Calculated properties

Within VASP (PBE), AlInAs2 on GaAs at −1% strain, cation first (remark: positive if it keeps its carrier in the second material) is found to have a ΔEv of 0.0300 eV and a conduction band discontinuity of 0.239 eV.

Within DFT (r2SCAN), AcPtP (space group I4₁md) is found to have a crystal density of 11.01 g/cm³, an energy relative to competing phases of 9 meV atom⁻¹, an E_coh of 5.68 eV per atom and a density of states at the Fermi level of 0.42 per eV per atom.

Pt on H on 2-plane AlP on GaP(110) was studied in our DFT code (r2SCAN), where its energy barrier for electrons equals 1.59 eV.

Within DFT (r2SCAN), Ba₂LuIn₃O₈ (space group Pmc2₁) is found to have a cell volume per atom of 14.4 A^3/atom.

Within DFT (r2SCAN), NiCu₃Al₇ (space group Cm) is found to have a formation energy from the elements of -0.30 eV per atom.

Within DFT (r2SCAN), Al2O3: α-Al2O3 with 1 F and 2 O added, in charge state −1, structure e72425 is found to have a total energy change from the initial state of -0.86 eV.

Within r2SCAN+rVV10, a (100) slab of La₄In (space group I4/m) is found to have a specific surface energy of 0.98 J/m².

Within r2SCAN+rVV10, the (100) surface of NbSn3 (space group Cmce) is found to have a work function Φ of 4.24 eV.